Simulation summary

Q: What does DFT-r2SCAN give for Sr2CuSiH2 (space group R3m, No. 160)?
A: The magnetic moment per atom is 0.00 μB per atom.